With PBEsol, we obtain for orthorhombic Al<sub>2</sub>PSb (Pmc2<sub>1</sub>) (-0.5% biaxial strain in the (001) plane) a ΔE vs. the undeformed cell of 0.596 meV atom⁻¹ and a mean in-plane stress (negative in compression) of -0.749 GPa.
With PET-OMAD-S (machine-learned potential), we obtain for cubic KSrRhH<sub>6</sub> (F-43m) (+1% biaxial strain in the (110) plane) a ΔE vs. the undeformed cell of 0.529 meV atom⁻¹ and a mean in-plane stress (negative in compression) of 0.643 GPa.
With r2SCAN, we obtain for triclinic Cu<sub>2</sub>ZnSnS<sub>3</sub>Se (P1) (-1% uniaxial strain along [010]) a ΔE vs. the undeformed cell of 0.319 meV atom⁻¹ and a uniaxial stress (tension positive) of -0.499 GPa.
With r2SCAN, we obtain for orthorhombic Ga<sub>2</sub>Al<sub>2</sub>N<sub>3</sub>P (Cmm2) (+0.5% biaxial strain in the (001) plane) a ΔE vs. the undeformed cell of 0.507 meV atom⁻¹ and a mean in-plane stress (negative in compression) of 1.137 GPa.
With HSE12s, we obtain for L12 MnNi<sub>3</sub> (Pm-3m) (+1.6% biaxial strain in the (001) plane, other dimensions held) (remark: doubtful) a ΔE vs. the undeformed cell of -53.73 meV atom⁻¹ and a mean in-plane stress (negative in compression) of -6.317 GPa.
With r2SCAN, we obtain for Ge3N4 (P31c) (+2.4% biaxial strain in the (11-20) plane) a ΔE vs. the undeformed cell of 15.59 meV atom⁻¹ and a mean in-plane stress (negative in compression) of 8.259 GPa.
Calculations on monoclinic Be<sub>2</sub>Zn<sub>2</sub>TeSe<sub>3</sub> (Pm) (+1% biaxial strain in the (100) plane) with PET-MAD-S 1.6 (machine-learned potential) yield a ΔE vs. the undeformed cell of 1.813 meV atom⁻¹ and a mean in-plane stress (negative in compression) of 1.347 GPa.
Calculations on cubic NbRhGe (F-43m) (+1.5% uniaxial strain along [110]) with LDA yield a ΔE vs. the undeformed cell of 2.510 meV atom⁻¹ and a uniaxial stress (tension positive) of 3.268 GPa.